Computed values

Formula & Case & Method & Remark & Result \\
\hline
InGaZnO4 (R3m) with W on 11.1% of the In sites (1.4×10²¹ cm⁻³) & crystal with Ga and Zn in separate layers, periodic array of neutral dopants, at the undoped r2SCAN lattice, site symmetry m, no spin-orbit coupling & DFT-r2SCAN & not checked against measurements; its carriers are neither clearly free nor bound & magnetic moment per dopant 2.5 μB; magnetic moment on W 1.94 μB; magnetic moment on W's neighbors 0.02 μB \\
β-Ga$_{2}$O$_{3}$ (C2/m) containing Nb_Ga defects at 9.5×10²⁰ cm⁻³ (2.5% of all Ga sites) & ordered neutral dopants, site CN = 6 (O neighbors), undoped-host lattice (r2SCAN), site sym. m, w/o SOC & DFT-r2SCAN & not checked against measurements; dopant states pin the Fermi level, so the carrier count is an estimate & magnetic moment per dopant 1.23 μB; magnetic moment on Nb 0.95 μB; magnetic moment on Nb's neighbors 0.00 μB \\
4H-SiC (P63mc) with Ga on 6.25% of the C sites (3.0×10²¹ cm⁻³) & periodic array of neutral dopants, site beside 4 Si (hexagonal), at the undoped r2SCAN lattice, site symmetry 3m, no spin-orbit coupling & HSE06 on r2SCAN geometries & not checked against measurements; another form is close in energy, and other methods may prefer it & magnetic moment per dopant 0.78 μB; magnetic moment on Ga 0.23 μB; magnetic moment on Ga's neighbors 0.17 μB \\
InGaZnO4 (R3m) with Ta on 25% of the In sites (3.1×10²¹ cm⁻³) & crystal with Ga and Zn in separate layers, periodic array of neutral dopants, at the undoped r2SCAN lattice, no spin-orbit coupling & LAK on r2SCAN geometries & not checked against measurements & magnetic moment per dopant 0.95 μB; magnetic moment on Ta 0.70 μB; magnetic moment on Ta's neighbors -0.01 μB \\
3C-SiC:N (F-43m, 1.56% of Si sites, [N] = 7.6×10²⁰ cm⁻³) & ordered doping, neutral 3m-symmetry centers, lattice parameters constrained to undoped r2SCAN values, excluding spin-orbit coupling & LAK on r2SCAN geometries & not checked against measurements & magnetic moment per dopant 1 μB; magnetic moment on N 0.21 μB; magnetic moment on N's neighbors 0.29 μB \\